{"compound": "WSc₂O₆", "space_group": "P4₂/mnm", "system": "(201) surface", "method": "r²SCAN", "surface energy γ [J/m²]": 1.21}
{"compound": "IrCoTi₂Li₂Si₂", "space_group": "I-42d", "method": "HSE", "calculated band gap [eV]": 1.72}
{"compound": "InSc₂LiS₄", "space_group": "R-3m", "method": "TASK", "calculated offset of the lowest direct gap above the band gap from the TASK meta-GGA [eV]": 0.83}
{"compound": "K4Pr2Se3S4", "space_group": "P2", "method": "r²SCAN+rVV10 with independent particles and HSE06's gap", "difference in optical absorption threshold between polarizations [eV]": 0.69, "IPA optical dielectric constant": 5.21, "photovoltaic efficiency limit for an absorber thickness of 500 nm [%]": 19.7, "absorption coefficient at 589 nm [per μm]": 4.90}
{"compound": "InCdGeSb₃", "space_group": "P2₁", "method": "r²SCANh", "cell volume per atom [Å³/atom]": 33.8}
{"compound": "Gd2Si2O7", "space_group": "C2/m", "system": "temperature: 300", "method": "Boltzmann equation in r²SCAN", "r2SCAN BTE mode-averaged phonon linewidth normalized by frequency at 300 K [%]": 2.08, "off-diagonal share of the lattice thermal conductivity at 300 K from r2SCAN Boltzmann transport [%]": 4.30}
{"compound": "half-Heusler BiNiLu", "method": "r²SCAN", "cell volume per atom [Å³/atom]": 21.4}
{"compound": "VB (vanadium monoboride)", "space_group": "I4₁/amd", "system": "(114) surface", "method": "r²SCAN", "surface energy γ [J/m²]": 3.75}
{"compound": "NbLa₂LiO₆", "space_group": "P2₁/c", "method": "HSE", "calculated direct gap E_g^dir [eV]": 5.16}
{"compound": "WTa₂Ti", "space_group": "F-43m", "method": "r²SCAN", "density [g/cm3]": 14.48, "E_coh per atom [eV per atom]": 7.10, "density of states at the Fermi energy [per eV per atom]": 1.412}
{"compound": "Al₃Cs₃OSe₄S", "space_group": "P-1", "method": "DD-r²SCANH with spin-orbit coupling", "calculated band gap [eV]": 5.11}
{"compound": "SnIn₃", "space_group": "Pm-3m", "method": "r²SCAN, from the Fermi surface", "⟨ω_p⟩ [eV]": 9.93}
{"compound": "TaTi₄N₅", "space_group": "R3m", "method": "r²SCAN", "B_0 [GPa]": 307}
{"compound": "ZnGa2SiN4", "space_group": "I-4", "system": "temperature: 300, bands: hse06, doping: 19", "method": "Boltzmann transport at a constant relaxation time (r²SCAN's bands fitted to HSE06's, with spin-orbit coupling)", "n-type Seebeck coefficient S (10¹⁹ cm⁻³, 300 K, CRTA) [uV/K]": -147, "conductivity effective mass m*_c for 10¹⁹ cm⁻³ n-type doping at 300 K [mₑ]": 0.28, "N_v*K* (n-type, 10¹⁹ cm⁻³, 300 K)": 1.0, "peak thermoelectric power factor (PF) for electrons at 300 K with a constant relaxation time of 10 fs [μW/(cm K²)]": 2.2, "n-type PF_max (best axis, 300 K, τ = 10 fs) [μW/(cm K²)]": 2.3, "peak σS² along the most favorable axis relative to σS² along the least favorable axis at equal n-type doping (300 K)": 1.2}
{"compound": "SnPtSe", "space_group": "Pca2₁", "method": "HSE", "calculated direct gap E_g^dir [eV]": 0.90}
{"compound": "BaAu2Bi2", "space_group": "I4/mmm", "method": "r²SCAN+rVV10", "transport spin polarization (negative if minority spins dominate) [%]": 0.00, "rms electron velocity at the Fermi level [10⁵ m/s]": 8.82, "minimum directional plasma frequency [eV]": 2.00, "ρλ [10⁻¹⁶ Ω m²]": 15.7, "ρλ along the best axis [10⁻¹⁶ Ω m²]": 11.4, "worst-axis ρλ product [10⁻¹⁶ Ω m²]": 66.2}